Crystal  Case  Theory  Remark  ⁶⁹Ga quadrupole coupling constant [MHz]  N↑ − N↓ in the atom's Voronoi cell [electrons]
alpha-gallium nitride  substitutional Li on the Ga site complexed with substitutional Fe on the Ga site, charge +1, spin 3, about Cs symmetry, nucleus: Ga with 4 N at 1.93 to 1.96 Å, 3.2 Å from the atom with the most spin, mean of 2 alike, the higher in isotropic coupling's size of 2 such  PBEsol on HSE06 geometries  may be spin-contaminated; not a gapped ground state in this method  9.54  0.023